Computed values

- Ti4IrAl5 (P4/mmm): r2SCAN cell volume per atom 16 Å³/atom
- Rb2Li2SeTe (No. 99): HSE06 calculated minimum direct band gap 3.107 eV
- NiAgCu2 (No. 10): PBEsol ΔH_f 0.1 eV per atom
- TaMnNi5Rh (No. 47): SCAN DOS near E_F (about ±0.2 eV) 0.643 states/eV per atom, spin polarisation near the Fermi level -35.42 %, maximum spin magnetic moment on a single atom 3.793 Bohr magnetons
- Cr3Si (No. 225): r2SCAN (remark: doubtful) DOS near E_F (about ±0.2 eV) 0.652 states/eV per atom, ⟨v_F⟩ 2.510 10⁵ m/s, spin polarisation near the Fermi level -99.98 %, VRH shear modulus G 90.03 GPa, Hill-averaged Young's modulus 216.1 GPa, elastic tensor component C11 211.7 GPa; vs experiment: Cr3Si (Pm-3n): shear modulus 137 GPa, Young's modulus 351 GPa
- Pb2ZrTiO6 (P4/mmm): DD-RSH-CAM calculated band gap E_g 3.4 eV
- VZnGa2 (No. 119), +2.4% strain along [001], no Poisson relaxation: LAK DOS near E_F (about ±0.2 eV) 0.404 states/eV per atom, ⟨v_F⟩ 4.482 10⁵ m/s
- NaAlSe2 (No. 140): r2SCAN elastic tensor component C33 117.5 GPa, elastic tensor component C44 16.46 GPa, Voigt-Reuss-Hill Poisson ratio ν_VRH 0.315
- W2Fe6SiGe3 (No. 107): vdW-DF-cx DOS near E_F (about ±0.4 eV) 0.677 states/eV per atom
- Ti3Mo2C2N3 (No. 160), pressurized to 4 GPa: r2SCAN volumetric strain -1.299 %
- Ca9Te2SeC9 (No. 189): DD-PBE0 calculated minimum direct band gap 2.247 eV
- Fe3As (No. 223): PBEsol lattice constant a 4.535 Å, crystallographic density D_x 8.636 g/cm^3, avg. NN distance r_NN 2.334 Å